Calculations on the (100) surface plane of CaRh2GaSi (space group P4/nmm) (8.2 Å slab) with DFT (PBEsol) yield a computed band gap of 0.00 eV. With GW (G₀W₀@r2SCAN), we obtain for Sn4Hg2Se2STe3 (space group Pm) a computed band gap of 0.86 eV. With hybrid DFT (HSE06), we obtain for the (11-20) surface plane of InBiTe2 (space group R3m) (6.6 Å slab) a computed band gap of 0.82 eV. Calculations on the (010) surface of Sr3Zn3Ga (space group P-1) (11.1 Å film) with rev-vdW-DF2 yield a computed band gap of 0.00 eV. Calculations on VAuNi4 (space group F-43m) with DFT (r2SCAN) yield a computed band gap of 0.00 eV. Calculations on the (110) surface plane of Mg4Sc3Ag (space group P4/mmm) (12.3 Å slab) with hybrid DFT (HSE06) yield a computed band gap of 0.00 eV. Calculations on In2Sb2SeS (space group Pm) with TPSSh yield a computed band gap of 1.43 eV. With hybrid DFT (HSE06), we obtain for the (11-20) surface plane of KGeO6I (space group P312) (7.6 Å slab) a computed band gap of 2.79 eV. With hybrid DFT (HSE06), we obtain for Tl3AgH4 (space group Imm2) a computed band gap of 0.62 eV. With HSE12s, we obtain for Mg2B (space group C2/m) a computed band gap of 0.00 eV. With PBEsol+DMFT, we obtain for the (001) surface plane of marcasite-type nickel diselenide (5.4 Å slab) a computed band gap of 0.00 eV. With HSE12s, we obtain for the (010) surface plane of Ge3Si (space group Pmm2) (19.5 Å thick hydrogen-passivated film) a computed band gap of 0.89 eV. Calculations on the (10-10) surface of Cu11Al (space group P-62m) (7.6 Å film) with HSEsol yield a computed band gap of 0.00 eV. With HISS, we obtain for Sc3Pt3CuGe2 (space group P-62m) a computed band gap of 0.00 eV. With hybrid DFT (HSE06), we obtain for the (110) surface plane of K2NaZnF6 (space group Fm-3m) (8.8 Å slab) a computed band gap of 0.00 eV. With DFT-LDA, we obtain for a two-dimensional (2D) nanosheet of As2O3 (arsenic trioxide) (space group C2) (number of layers: 3) a computed band gap of 3.48 eV. In experiments on bulk As2O3 (phase not stated), the band gap is 4.0 eV (approximate value). Calculations on a two-dimensional (2D) nanosheet of MgV2O2F8 (space group C2/m) (1 ML) with r2SCAN+D3(BJ) yield a computed band gap of 3.83 eV. Calculations on MgSiO3 (space group Cm) with DFT-LDA yield a computed band gap of 1.70 eV. When MgSiO3 (enstatite, Pbca) is measured, the band gap is 8.8 eV (300 K, normal-incidence specular reflectance). With hybrid DFT (HSE06), we obtain for the (110) surface of VPtGa (space group I4mm) (7.8 Å film) a computed band gap of 0.00 eV. With hybrid DFT (HSE06), we obtain for the (11-20) surface of InBP2 (space group P3m1) (7.2 Å film) a computed band gap of 1.54 eV. Calculations on the (010) surface plane of B3PAsSb (space group Cm) (5.1 Å slab) with MS1 yield a computed band gap of 0.00 eV. With DFT (PBEsol), we obtain for the (001) surface of ScSi (space group Pnma) (5.3 Å film) a computed band gap of 0.00 eV. Experimentally, bulk ScSi (Cmcm) has a band gap of 0 eV (metallic, no gap). Calculations on the (11-20) surface plane of RbScTe2 (space group P63/mmc) (4.3 Å slab) with GAM yield a computed band gap of 1.73 eV. Calculations on the (10-10) surface of Sn3BiTe4 (space group R-3m) (5.3 Å film) with hybrid DFT (HSE06) yield a computed band gap of 0.00 eV.